an isolated pair of neutral Li and Be atoms, lowest electronic state found, relative to the separate atoms by scalar-relativistic r2SCAN (remark: not checked against measurements) => V(r = 0.6 Å) 33.40 eV, V(r = 0.7 Å) 21.52 eV, V(r = 0.8 Å) 14.88 eV, V(r = 0.9 Å) 10.95 eV, V(r = 1 Å) 8.441 eV, V(r = 1.1 Å) 6.699 eV
isolated system of one neutral sodium atom and one neutral scandium atom, lowest electronic state found, relative to the separated-atom limit by scalar-relativistic PBE0 (remark: not checked against measurements) => V(r = 0.125 Å) 11452.7 eV, V(r = 0.15 Å) 8349.9 eV, V(r = 0.2 Å) 4809.0 eV, V(r = 0.25 Å) 3007.0 eV, V(r = 0.3 Å) 2021.1 eV, V(r = 0.35 Å) 1442.0 eV